First-principles data

With DFT-PBEsol, we obtain for ordered Sn0.5Ge0.5 (Pmma, no. 51) (-0.8% uniaxial strain along [100]) a longest distance from Sn to its first shell of neighbours of 2.776 Å and a mean transverse strain of 0.230 %.
Calculations on WMoCuAl5 (P4/mmm) (-1.5% biaxial strain in the (110) plane) with DFT-PBE yield a volume of 14.4 Å³/atom.
With DFT-PBEsol, we obtain for ordered ZnS0.5Te0.5 (R3m, no. 160) a lowest optical phonon at the zone centre (negative if imaginary) of 46.12 cm⁻¹.
With DFT-r2SCAN, we obtain for ordered Sn0.5Si0.5O2 (Pmmm, no. 47) a lattice constant a of 2.947 Å, a lattice constant b of 6.347 Å, a lattice constant c of 6.466 Å, a density of 5.788 g/cm³, a mean distance to the nearest neighbour of 1.874 Å and a shortest distance from Si to its first shell of neighbours of 1.773 Å.